Calculated properties

r²SCAN+rVV10 predicts that I3TeTl5 in P1, #1 has a mass per unit volume of 7.23 g/cm³, an E_compound − E_competing phases of 79 meV atom⁻¹ and a cohesive energy of 2.60 eV/atom.

GGA-PBEsol predicts that Ba4Sb3SiZn2 in Cm, #8 has a mass per unit volume of 5.34 g/cm³ and a Fermi-level density of states of 0.46 per eV per atom.

r²SCAN gives beta1-Ni3Si a mass per unit volume of 8.15 g/cm³, an E_compound − E_competing phases of -19 meV atom⁻¹, a cohesive energy of 5.09 eV/atom and a Fermi-level density of states of 0.51 per eV per atom. When Ni3Si (Pm-3m) is measured, the density is 7.87 g/cm³ (cubic, calculated from X-ray lattice constants).

GGA-PBE predicts that F3KO2Tl2 in Cmcm, #63 has a mass per unit volume of 6.15 g/cm³, an E_compound − E_competing phases of 84 meV atom⁻¹ and a cohesive energy of 3.34 eV/atom.

r²SCAN+rVV10 predicts that KYZnTe3 in Cmcm has a mass per unit volume of 4.92 g/cm³, an E_compound − E_competing phases of 15 meV atom⁻¹ and a cohesive energy of 3.68 eV/atom.

r²SCAN gives Ir3Sc2Si5 in C2/c, #15 a mass per unit volume of 8.57 g/cm³, an E_compound − E_competing phases of 21 meV atom⁻¹, a cohesive energy of 6.20 eV/atom and a Fermi-level density of states of 0.27 per eV per atom.

optB86b-vdW predicts that TlGaF6 in R-3 has a mass per unit volume of 6.06 g/cm³ and an E_compound − E_competing phases of 10 meV atom⁻¹.

r²SCAN+rVV10 predicts that Ag2AsRbS4 in I222, #23 has a mass per unit volume of 4.35 g/cm³, an E_compound − E_competing phases of -6 meV atom⁻¹ and a cohesive energy of 3.28 eV/atom.

r²SCAN+rVV10 gives chalcopyrite CuInTe2 a mass per unit volume of 6.04 g/cm³, an E_compound − E_competing phases of -27 meV atom⁻¹ and a cohesive energy of 3.28 eV/atom. In experiments on it, the density is 6.1 g/cm³ (chalcopyrite) and the cohesive energy is 2.78 eV per atom (mass spectrometry).

r²SCAN gives ScMg3 in Amm2 a mass per unit volume of 2.11 g/cm³, an E_compound − E_competing phases of 32 meV atom⁻¹, a cohesive energy of 2.29 eV/atom and a Fermi-level density of states of 0.65 per eV per atom.

GGA-PBEsol gives Cu6Rh14Sn9 in C2/m, #12 a mass per unit volume of 10.92 g/cm³ and a Fermi-level density of states of 0.48 per eV per atom.

r²SCAN gives BaO5PtY2 in P4/mbm, #127 a mass per unit volume of 7.78 g/cm³, an E_compound − E_competing phases of 8 meV atom⁻¹ and a cohesive energy of 6.31 eV/atom.

r²SCAN gives D019 YMg3 in P63/mmc a mass per unit volume of 2.68 g/cm³, an E_compound − E_competing phases of 9 meV atom⁻¹, a cohesive energy of 2.40 eV/atom and a Fermi-level density of states of 0.76 per eV per atom.

r²SCAN predicts that B2 NiZr (non-spin-polarized) has a mass per unit volume of 7.64 g/cm³, a cohesive energy of 5.49 eV/atom and a Fermi-level density of states of 1.011 per eV per atom. When NiZr (B33 (CrB type), Cmcm) is measured, the cohesive energy is 5.88 eV per atom.

r²SCAN+rVV10 predicts that P2RbRh2 in I4/mmm, #139 has a mass per unit volume of 5.69 g/cm³, an E_compound − E_competing phases of -99 meV atom⁻¹, a cohesive energy of 4.75 eV/atom and a Fermi-level density of states of 0.27 per eV per atom.

r²SCAN predicts that Ho2Ni2Pb in Cmmm, #65 has a mass per unit volume of 10.69 g/cm³, an E_compound − E_competing phases of 0 meV atom⁻¹ and a Fermi-level density of states of 0.58 per eV per atom.

r²SCAN+rVV10 predicts that Ba4Bi2O in I4/mmm, #139 has a mass per unit volume of 6.33 g/cm³, an E_compound − E_competing phases of -60 meV atom⁻¹ and a cohesive energy of 4.13 eV/atom.

r²SCAN+U gives NiO3Sr2 in Immm, #71 a mass per unit volume of 5.53 g/cm³ and an E_compound − E_competing phases of 46 meV atom⁻¹.

r²SCAN predicts that AuScSi in P-6m2, #187 has a mass per unit volume of 8.46 g/cm³, an E_compound − E_competing phases of -58 meV atom⁻¹, a cohesive energy of 4.84 eV/atom and a Fermi-level density of states of 0.12 per eV per atom.

r²SCAN predicts that Li2Al2CO2 in R-3m has a mass per unit volume of 2.67 g/cm³, an E_compound − E_competing phases of 88 meV atom⁻¹ and a cohesive energy of 5.08 eV/atom.

r²SCAN+rVV10 gives ordered CsI0.25Cl0.75 in Im-3m, #229 a mass per unit volume of 4.19 g/cm³, an E_compound − E_competing phases of 45 meV atom⁻¹ and a cohesive energy of 3.22 eV/atom.

r²SCAN gives Cu2O4SiZn in C2/m, #12 a mass per unit volume of 5.71 g/cm³ and a cohesive energy of 4.77 eV/atom.

r²SCAN+rVV10 gives ThO2 in Fm-3m a mass per unit volume of 10.05 g/cm³ and a cohesive energy of 8.27 eV/atom. Experiment gives it a density of 9.86 g/cm³ (thorianite, cubic) and a cohesive energy of 7.95 eV per atom (cubic, atomization enthalpy at 298 K, thermochemical cycle).

r²SCAN+rVV10 predicts that GdIO in Pmmn, #59 has a mass per unit volume of 6.04 g/cm³, an E_compound − E_competing phases of 135 meV atom⁻¹ and a cohesive energy of 5.72 eV/atom.